First-principles data

sapphire (alumina), ruthenium in an interstitial position (Ruᵢ), +1 charge state, S = 1/2, near-Ci symmetry by PBEsol on HSE06 geometries → net spin on all the Al atoms 0.01 electrons, net spin on all the O atoms 0.27 electrons, net spin on all the Ru atoms 0.72 electrons